1. bare GaN(10-10), C atom (bonded to 3 F and C; one of 2 alike) of intact adsorbed hexafluoroacetylacetone (enol), coverage 1.01 per nm²: PBEsol ΔSCF on r2SCAN+rVV10 geometries (remark: not checked against measurements; at best metastable, as a reacted form is lower; less sure, as electrons probably drifted into a level that the hole pulls down) C 1s binding energy shift referenced to gas-phase 1,1,1,5,5,5-hexafluoro-2,4-pentanedione (C bonded to 3 F and C), mean over 2 such atoms -2.01 eV
2. H interstitial in an amorphous In-Sn mixed oxide (In:Sn = 5:1 by moles of metal): DFT-HSE06 (remark: a learned potential made the glass; probably too shallow; leaves out levels buried in the valence band) σ_sites of the occupied KS H level, charge -1 0.22 eV